bilayer of a-SiO2 on top of a-InGaZnO4, O atom (bonded to 2 In at 2.07 to 2.11 Å and 1 W at 2.22 Å; bonded to the added W; 6.0 Å into the amorphous InGaZnO4 from the other interface) at W on Ga's site with added H (charge +4; 6.8 Å into the amorphous InGaZnO4 from the interface) in a stack | PBEsol ΔSCF on HSE06 geometries (remark: atoms' shifts narrowly missed their lab check; one small model of the interface; includes a wider rearrangement of the stack; an unsure alignment) | core-level O 1s binding-energy shift (relative to the same atom without the defect): 1.03 eV | initial-state part of the O 1s shift (relative to the same atom without the defect): 1.03 eV | final-state (screening) part of the O 1s shift (relative to the same atom without the defect): 0.00 eV
m-ZrO2, Ti-Ga pair (Ti_{Zr}–Ga_{Zr}), charge -1, atom: O with 1 Ti at 1.99 Å, 2 Zr at 2.15 to 2.21 Å and 1 Ga at 2.47 Å, 2.0 Å from the defect | HSE06 ΔSCF on r2SCAN geometries (remark: such values missed their lab check) | core-level O 1s binding-energy shift (relative to the same site in the perfect crystal): -0.61 eV | core-level O 1s binding-energy shift (relative to the mean over O's sites in the perfect crystal): -0.36 eV
low-cristobalite SiO2 (101) facet terminated by single silanols at 4.9/nm², O atom (in CH5O3Si; bonded to O and Si) of the adsorbed product of the step O-SiH2Me* + O3 → O-SiHMe(OOOH)* (earlier: SiH3Me binds at O-H and loses H as H2), surface coverage 0.61 nm⁻² | HSE06 ΔSCF on r2SCAN+rVV10 geometries (remark: not checked against measurements; the product may have lower forms) | core-level O 1s binding-energy shift (relative to O bonded to O in gaseous O3): -3.04 eV
orthorhombic HfO2(100) slab supported on non-crystalline Al2O3, O atom (bonded to 3 Al at 1.76 to 1.87 Å; 4.9 Å into the amorphous Al2O3 from the interface) in a stack | PBEsol ΔSCF on HSE06 geometries (remark: atoms' shifts narrowly missed their lab check; one small model of the interface) | core-level O 1s binding-energy shift (relative to the mean line inside the amorphous Al2O3): -0.46 eV | initial-state part of the O 1s shift (relative to the mean line inside the amorphous Al2O3): -0.49 eV | final-state (screening) part of the O 1s shift (relative to the mean line inside the amorphous Al2O3): 0.03 eV
gallium zinc oxide (amorphous, 1 Ga per 1 Zn), O atom (neighbours Ga at 1.84 Å (which has 4 O), Zn at 1.99 Å (3 O), Ga at 2.17 Å (5 O), Zn at 2.24 Å (3 O); 2.89 Å from the defect) at an O vacancy holding one H (charge -1; as H on metal; the missing O was bonded to 1 Ga and 2 Zn; nearest metals Ga at 1.7 Å, Zn at 2.0 Å, Zn at 2.3 Å, Zn at 2.8 Å and Ga at 3.6 Å) | r2SCAN ΔSCF (remark: not checked against measurements; a learned potential made the glass; it may ionize in a larger cell; metals trap two of the electrons; without the cell's charged background, about 0.2 eV higher per unit of positive charge) | core-level O 1s binding-energy shift (relative to its element's mean in the defect-free film): -0.18 eV
hydroxylated (1-102)-oriented α-Al2O3 slab with 4.1 singly coordinated and 4.1 bridging OH groups per nm², O atom (in C5H7O2; bonded to C, and to Al of the surface; accepting an H bond from O; O-C 1.28 Å, O-surface Al 1.86 Å) of reacted acetylacetone (enol) (split into C5H7O2 (on Al) and H (on O)), surface coverage 0.82 nm⁻² | HSE06 ΔSCF on r2SCAN+rVV10 geometries (remark: not checked against measurements; other products may be lower) | core-level O 1s binding-energy shift (relative to O bonded to C in gaseous Hacac): -0.30 eV
amorphous Si2N2O surface bearing 1.7 NH2, 3.4 OH and 3.4 NH nm⁻², O atom (in CH3O3S, which has no bond to the surface; bonded to S; accepting an H bond from N, accepting an H bond from O; one of 3 alike) of reacted MeSO3H (split into CH3O3S (with no bond to the surface) and H (on N)), surface coverage 0.85 nm⁻² | PBEsol ΔSCF on r2SCAN+rVV10 geometries (remark: not checked against measurements; one small patch, and a learned potential made the glass; the surface is metastable, as it has a lower form; other products may be lower) | core-level O 1s binding-energy shift (relative to O bonded to S in gaseous MeSO3H): -2.27 eV
bare cubic TaN(100), distorted, O atom (bonded to C, and to Ta of the surface; one of 2 alike) of intact adsorbed CO2, coverage 0.65 per nm² | PBEsol ΔSCF on r2SCAN+rVV10 geometries (remark: not checked against measurements; the thin slab distorts; the surface is metastable, as it has a lower form; the slab is probably too thin, so it may be 0.4 eV off; a bond of the surface opens) | core-level O 1s binding-energy shift (relative to O bonded to C in gaseous CO2, after adding the adsorbate-free surface's work function): -6.69 eV
SiO2/Si(110) stack, added O atom (bonded to 2 Si at 1.61 to 1.62 Å with an angle of 162°; 2.0 Å into the Si from the interface) at interstitial O (charge 0; 2.0 Å into the Si from the interface) in a stack | HSE06 ΔSCF (remark: atoms' shifts narrowly missed their lab check; one small model of the interface; includes this model's interface dipole) | core-level O 1s binding-energy shift (relative to the mean line inside the amorphous SiO2 without the defect): -1.38 eV
Al2O3/4H-SiC(0001) stack, O atom (bonded to 3 Al at 1.77 to 1.86 Å; 3.1 Å from the defect's centre; 3.0 Å into the amorphous Al2O3 from the interface at the Si face (0001) of 4H-SiC) at an O vacancy (charge +2; 2.9 Å into the amorphous Al2O3 from the interface at the Si face (0001) of 4H-SiC) in a stack | r2SCAN ΔSCF on HSE06 geometries (remark: atoms' shifts narrowly missed their lab check; one small model of the interface; includes a wider rearrangement of the stack; atoms move off their sites) | core-level O 1s binding-energy shift (relative to the same atom without the defect): 2.01 eV
monoclinic Ga2O3, In-Be pair (In_{Ga}–Be_{Ga}), charge -1, on the Ga site with 4 O at 1.84 to 1.87 Å and the Ga site with 6 O at 1.94 to 2.07 Å, atom: O with 1 Be at 1.65 Å, 1 Ga at 1.91 Å and 1 In at 2.08 Å, 1.7 Å from the defect | HSE06 ΔSCF on r2SCAN geometries (remark: such values missed their lab check) | core-level O 1s binding-energy shift (relative to the same site in the perfect crystal): -1.15 eV | core-level O 1s binding-energy shift (relative to the mean over O's sites in the perfect crystal): -1.38 eV
model structure 2 for the GeO2-on-Ge(001) system, O atom (bonded to 2 Ge at 1.77 to 1.80 Å with an angle of 134°; 3.5 Å from the defect's centre; 0.3 Å into the Ge from the interface) at a Ge dangling bond (backed by three Ge) (charge -1; 2.0 Å into the Ge from the interface) in a stack | HSE06 ΔSCF (remark: atoms' shifts narrowly missed their lab check; one small model of the interface) | core-level O 1s binding-energy shift (relative to the same atom without the defect): -0.43 eV
TaN(001)/a-Al2O3/TaN(001) stack, O atom (bonded to 3 Al at 1.74 to 1.79 Å; 4.7 Å into the amorphous Al2O3 from the electrode's outer plane) in a stack | PBEsol ΔSCF on r2SCAN geometries (remark: atoms' shifts narrowly missed their lab check; one small model of the interface; the stack has a lower, rebuilt form; the shift's zero is unsure by a few tenths of an eV) | core-level O 1s binding-energy shift (relative to the mean line 3 to 5.5 Å from the metal in the amorphous Al2O3): 0.36 eV | initial-state part of the O 1s shift (relative to the mean line 3 to 5.5 Å from the metal in the amorphous Al2O3): 0.06 eV | final-state (screening) part of the O 1s shift (relative to the mean line 3 to 5.5 Å from the metal in the amorphous Al2O3): 0.30 eV
bilayer of a-Al2O3 on top of a-InGa3Zn2O8, O atom (bonded to 1 H at 1.00 Å and 2 Al at 1.78 to 1.86 Å; bonded to the added H; 1.9 Å into the amorphous Al2O3 from the interface) at an O vacancy with added 2 H (charge +4; 0.4 Å into the amorphous Al2O3 from the interface) in a stack | r2SCAN ΔSCF on HSE06 geometries (remark: atoms' shifts narrowly missed their lab check; one small model of the interface; includes a wider rearrangement of the stack; an unsure alignment; the passivant doesn't stay bonded at the defect) | core-level O 1s binding-energy shift (relative to the mean line inside the amorphous Al2O3 without the defect): 2.33 eV
amorphous In-Ga oxide (In:Ga = 3:1), O atom (of those within 4 Å) whose 1s level changes most at an O vacancy holding two H (charge 0) | HSE06 ΔSCF on r2SCAN geometries (remark: not checked against measurements; a learned potential made the glass) | core-level O 1s binding-energy shift (relative to its element's mean in the defect-free film, mean over 8 sites): -0.25 eV | core-level O 1s binding-energy shift (relative to its element's mean in the defect-free film, lowest of 8 sites): -0.61 eV | core-level O 1s binding-energy shift (relative to its element's mean in the defect-free film, highest of 8 sites): 0.22 eV | scatter (1σ) of the core-level O 1s binding-energy shift (over 8 sites): 0.28 eV
tetragonal SrTiO3 [I4/mcm], Mg on Ti's site next to a vacancy of O, charge 0, on the O site with 2 Ti at 1.96 Å and 4 Sr at 2.76 Å, atom: O with 1 Ti at 1.86 Å, 1 Mg at 1.99 Å and 4 Sr at 2.67 to 2.89 Å, 2.0 Å from the defect | HSE06 ΔSCF on r2SCAN geometries (remark: such values missed their lab check) | core-level O 1s binding-energy shift (relative to the same site in the perfect crystal): -0.14 eV | core-level O 1s binding-energy shift (relative to the mean over O's sites in the perfect crystal): -0.15 eV
HfSiO4 [I41/amd], Si on Hf's site next to interstitial H, charge -1, atom: O with 2 Si at 1.66 to 1.67 Å and 1 Hf at 2.30 Å, 1.7 Å from the defect | r2SCAN ΔSCF (remark: such values missed their lab check) | core-level O 1s binding-energy shift (relative to the perfect crystal): 1.23 eV | initial-state part of the O 1s shift (relative to the perfect crystal): 0.93 eV | final-state (screening) part of the O 1s shift (relative to the perfect crystal): 0.30 eV
amorphous In-Ga oxide (In:Ga = 2:1), O atom (of a hydroxyl; neighbours In at 2.18 Å (which has 4 O), In at 2.23 Å (6 O), In at 2.32 Å (7 O); H at 0.980 Å; 0.98 Å from the defect) at interstitial H (charge -1; as a hydroxyl; nearest metals In at 2.6 Å, In at 2.8 Å, In at 2.8 Å, In at 2.8 Å and Ga at 2.8 Å) | LAK ΔSCF on r2SCAN geometries (remark: a learned potential made the glass; metals trap two of the electrons, and in HSE06 such forms are almost never as stable as charge +1; includes a lasting rearrangement of the glass; without the cell's charged background, about 0.2 eV higher per unit of positive charge) | core-level O 1s binding-energy shift (relative to its element's mean in the defect-free film): 0.72 eV
amorphous In-Ga-Zn oxide (In:Ga:Zn = 4:1:1), O atom (neighbours Ga at 1.93 Å (which has 4 O), In at 2.11 Å (5 O), In at 2.13 Å (5 O), In at 2.24 Å (6 O)), defect-free, quenched sample 5 | LAK ΔSCF on r2SCAN geometries (remark: not checked against measurements; a learned potential made the glass) | core-level O 1s binding-energy shift (relative to its element's mean in the defect-free film): 0.93 eV
bilayer of a-Al2O3 on top of a-InGaZnO4, O atom (bonded to 1 Ga at 1.99 Å, 2 Zn at 2.03 to 2.04 Å and 1 Sn at 2.17 Å; bonded to the added Sn; 2.4 Å into the amorphous InGaZnO4 from the interface) at Sn on Ga's site with added H (charge +2; 2.0 Å into the amorphous InGaZnO4 from the interface) in a stack | HSE06 ΔSCF (remark: atoms' shifts narrowly missed their lab check; one small model of the interface; includes a wider rearrangement of the stack) | core-level O 1s binding-energy shift (relative to the mean line inside the amorphous InGaZnO4 without the defect): 0.56 eV
(0001) face of beta-Si3N4 bearing 6.0 NH2 and 6.0 NH species per square nanometre, O atom (in a molecule with no bond to the surface; bonded to C and Hf) of intact adsorbed Hf(MeCp)2Me(OMe), surface coverage 0.67 nm⁻² | HSE06 ΔSCF on r2SCAN+rVV10 geometries (remark: not checked against measurements) | core-level O 1s binding-energy shift (relative to O bonded to C and Hf in gaseous Hf(MeCp)2Me(OMe)): -1.09 eV
adsorbate-free Cu(111), O atom (bonded to S) of intact adsorbed MeSO3H, surface coverage 1.14 nm⁻² | RPBE ΔSCF on r2SCAN+rVV10 geometries (remark: not checked against measurements) | core-level O 1s binding-energy shift (relative to O bonded to S in gaseous MeSO3H, 1.43 Å from its heavy neighbour, after adding the adsorbate-free surface's work function): -1.53 eV
adsorbate-free Mo(110), O atom (bonded to C and Si, and to Mo of the surface; one of 2 alike) of intact adsorbed SiPh(OMe)3, surface coverage 0.65 nm⁻² | r2SCAN ΔSCF on r2SCAN+rVV10 geometries (remark: not checked against measurements) | core-level O 1s binding-energy shift (relative to O bonded to C and Si in gaseous SiPh(OMe)3, after adding the adsorbate-free surface's work function): 0.16 eV | initial-state part of the O 1s shift (relative to O bonded to C and Si in gaseous SiPh(OMe)3, after adding the adsorbate-free surface's work function): 2.66 eV | final-state (screening) part of the O 1s shift (relative to O bonded to C and Si in gaseous SiPh(OMe)3, after adding the adsorbate-free surface's work function): -2.50 eV
W(110)/a-Al2O3/W(110) (+6.2 O/nm²), O atom (bonded to 3 Al at 1.75 to 1.80 Å; 2.4 Å from the defect's centre; 3.4 Å into the amorphous Al2O3 from the electrode's outer plane) at F on O's site (1.8 Å into the amorphous Al2O3 from the electrode's outer plane) in a stack | PBEsol ΔSCF on r2SCAN geometries (remark: atoms' shifts narrowly missed their lab check; one small model of the interface; the stack has a lower, rebuilt form; includes a wider rearrangement of the stack; atoms move off their sites; the shift's zero is unsure by a few tenths of an eV) | core-level O 1s binding-energy shift (relative to the mean line 3 to 5.5 Å from the metal in the amorphous Al2O3 without the defect): -0.47 eV | initial-state part of the O 1s shift (relative to the mean line 3 to 5.5 Å from the metal in the amorphous Al2O3 without the defect): -0.61 eV | final-state (screening) part of the O 1s shift (relative to the mean line 3 to 5.5 Å from the metal in the amorphous Al2O3 without the defect): 0.14 eV